When the (11-20) Ru5Ni3 surface (P3m1, #156) (5.3 Å film) is calculated with DFT-PBEsol, the average distance from each atom to its closest neighbor is 2.442 Å, the z_max − z_min of the slab's atomic positions is 3.851 Å and the closest atom–atom distance is 2.381 Å.
We ran DFT-HSE06 on a Ge_Ga center (site 2 of 2) in In5Ga2P7 (R3m, #160) (1 in 6) and found that its calculated largest E_g near the Fermi energy is 0.458 eV and its calculated energy gap between occupied and unoccupied states is 0.000 eV.
When a C_N center in MgHN (Ama2, #40) (1 in 16) is calculated with DD-r2SCANH, the calculated energy gap between occupied and unoccupied states is 3.376 eV, the net magnetic moment of the simulation cell (spin only) is 1 μB and the maximum spin magnetic moment on a single atom is 0.180 μB.
When a neutral N_i center in K3ZrNb2O9 (P-3m1, #164) (30-atom cell) is calculated with EV93 (remark: doubtful: the average over energy may be far from the value at the Fermi level itself, and can even change the other way), the density of states within about 0.4 eV of the Fermi energy is 0.102 states/eV per atom.
When a Fe_Co center (site 6 of 7) in Ru2Co7Cu7 (P3m1, #156) (14.3% Fe) is calculated with DFT-PBEsol, the density of states within about 0.4 eV of the Fermi energy is 0.829 states/eV per atom, the spin polarization near the Fermi level is -36.43 %, the net magnetic moment of the simulation cell (spin only) is 11.7 μB and the maximum spin magnetic moment on a single atom is 2.495 μB.
We ran WC on the (110) surface of YSc8 (I4/mmm) (13.8 Å film) (remark: doubtful: it includes the strain energy of another functional's geometry) and found that its surface energy is 1.31 J m-2.
We ran DFT-PBEsol on W substituting for Sc (8-fold site) in Sc3NiC4 (Immm) (1 in 12) and found that its density of states within about 0.4 eV of the Fermi energy is 0.351 states/eV per atom.
We ran HSE12s on the (0001) Pt3Sn surface (P63/mmc, #194) (9.2 Å film) (remark: doubtful: it includes the strain energy of another functional's geometry) and found that its surface energy is 1.27 J m-2.
We ran N12 on a neutral I_Ge center in CsGeBrI2 (P1, #1) (30-atom cell, from the pure elements) (remark: doubtful: it includes the strain energy of another functional's geometry) and found that its energy of formation is 1.68 eV.
When the (10-11) SrMg2As2 surface (P-3m1, #164) (6.8 Å film) is calculated with HISS, the calculated E_gap is 2.47 eV.
We ran DFT (LDA) on the (100) surface of Mg2MnSe3 (Imm2) (6.3 Å film) (remark: not the ground state) and found that its maximum spin magnetic moment on a single atom is 4.613 μB.
When a neutral Ni_Ge center (6-fold site) in Y3Ni7Ge4 (C2/m, #12) (28-atom cell) is calculated with DFT-PBEsol, the density of states within about 0.4 eV of the Fermi energy is 0.709 states/eV per atom.
We ran DFT-PBEsol on La2Zn5Sn (P21/m, #11) and found that its density of states within about 0.4 eV of the Fermi energy is 0.482 states/eV per atom.
We ran DFT-HSE06 on the (11-20) surface of YZrB4 (P6/mmm) (9.6 Å film) and found that its electron work function is 3.37 eV.
When Ti4GaC2Se (P-6m2, #187) is calculated with PET-MAD-S 1.6 (machine-learned potential), the E_f is -1.04 eV atom⁻¹.
We ran DFT-r2SCAN on P substituting for Ge (site 2 of 2) in GeSi3 (P31m) (11.1% P) and found that its unit cell dimension a is 6.701 Å, its lattice parameter c is 6.337 Å, its average bond length at the dopant site (4 nearest neighbors) is 2.354 Å and its volumetric strain based on volume per atom is -0.838 %.